[HSE06 on r2SCAN geometries] amorphous InGaZnO4 (cooled at 270 K/ps), O atom (bonded to 1 In, 1 Ga and 1 Zn; 3.64 Å from the defect) at interstitial H (charge -1; as a hydroxyl; nearest metals Ga at 2.4 Å, In at 2.6 Å, In at 2.6 Å, Zn at 3.0 Å and Ga at 3.2 Å) (remark: such values missed their lab check; a learned potential made the glass; it may ionize in a larger cell; metals trap two of the electrons, and in HSE06 such forms are almost never as stable as charge +1; includes a lasting rearrangement of the glass; the sign means little, as η is near 1): C_Q(¹⁷O) = -4.05 MHz